[PBE] CaC2-I: ρ = 2.194 g/cm^3, ⟨dNN⟩ = 1.697 angstrom, lattice parameter a = 3.895 angstrom, cell parameter along the c axis = 6.398 angstrom, Ca-site bond length averaged over the 10 nearest neighbours = 2.774 angstrom; vs experiment: density = 2.22 g/cm³ (specific gravity), a = 3.878, c = 6.383 Å (tetragonal)
[PBEsol] orthorhombic NbTlO3 (space group Pbcm): ρ = 6.481 g/cm^3, ⟨dNN⟩ = 1.974 angstrom, lattice parameter a = 6.007 angstrom, b lattice parameter = 10.18 angstrom, Nb-site bond length averaged over the 4 nearest neighbours = 1.858 angstrom